Calculated properties

Formula  Symmetry  System  Functional  Result
Cs2PdF4  I4/mmm  gap: HSE06  the Bethe-Salpeter equation (on r2SCAN's bands)  Eb^BSE (lowest singlet exciton) 4.774 eV; exciton singlet–triplet splitting 574.8 meV
K2CdGeO4  I-4, #82  gap: HSE06  the Bethe-Salpeter equation (on r2SCAN's bands)  Eb^BSE (lowest singlet exciton) 0.620 eV; energy separation from S1 to the first bright excitonic state 0.000 meV; total oscillator strength per unit volume of the lowest-energy bright exciton 1.08 per nm³; oscillator strength of the first bright exciton along its strongest polarization direction 3.3 per nm³; exciton singlet–triplet splitting 159.2 meV
SrLaGaO4  I4mm  -  the Bethe-Salpeter equation (on r2SCAN's bands)  Eb^BSE (lowest singlet exciton) 0.516 eV; energy separation from S1 to the first bright excitonic state 0.000 meV; total oscillator strength per unit volume of the lowest-energy bright exciton 0.55 per nm³; oscillator strength of the first bright exciton along its strongest polarization direction 0.8 per nm³; exciton singlet–triplet splitting 45.5 meV
TaSe2I2  P-1, #2  -  the Bethe-Salpeter equation (on r2SCAN's bands)  Eb^BSE (lowest singlet exciton) 0.304 eV; exciton singlet–triplet splitting 103.5 meV